Computed values

FePdP (P-62m) | r2SCAN | calculated energy band gap 0.00 eV
rhombohedral indium zinc sulfide (R3m) | r2SCAN+rVV10 | modulus of rigidity (G) 21 GPa | elastic modulus (E) 55 GPa